| Compound | System | Functional | Remark | Result |
|---|---|---|---|---|
| Si nitride Si-N bond cleavage by HF$_{2}$⁻ (Si(NHSiH$_{3}$)$_{2}$(OH)-NHSiH$_{3}$ cluster, aqueous phase) | extra explicit waters: 3, etchant: 1 M, mechanism: associative | PBE0-D3(BJ)/SMD//B3LYP-D4 | this method missed its lab check | relative Gibbs energy of the pre-reactive complex (25 °C, separated reactants as zero) 18.7 kJ mol⁻¹; ΔG of TS1 for Si-F bond formation at 25 °C with respect to the separate reactants 59.3 kJ mol⁻¹; G(first intermediate, adduct) − G(separated reactants) at 25 °C 33.2 kJ mol⁻¹; ΔG(TS2, 2 H transfers) vs. separated reactants at 25 °C 46.5 kJ mol⁻¹; G(INT2, adduct) − G(separated reactants) at 25 °C 6.4 kJ mol⁻¹; G(TS3, Si-N breaking) − ΣG(isolated reactants) at 25 °C 15.5 kJ mol⁻¹ |
| Si–O hydrolysis by H2O(l) in borosilicate glass modeled as the SiF$_{3}$–OB(OH)$_{2}$ cluster | in neat water with 3 additional explicit waters, associative route | DLPNO-CCSD(T)/CBS//B3LYP-D4 plus ωB97M-V/SMD solvation | this method missed its lab check | relative Gibbs energy of the pre-reactive complex (25 °C, separated reactants as zero) 13.4 kJ mol⁻¹; ΔG of TS1 for Si-O bond formation at 25 °C with respect to the separate reactants 34.8 kJ mol⁻¹; G(first intermediate, adduct) − G(separated reactants) at 25 °C 15.2 kJ mol⁻¹; G(INT2, adduct) − G(separated reactants) at 25 °C 17.2 kJ mol⁻¹; ΔG(TS3, H transfer) vs. separated reactants at 25 °C 31.2 kJ mol⁻¹; ΔG(separated reactants → adduct IM3) at 25 °C 24.3 kJ mol⁻¹ |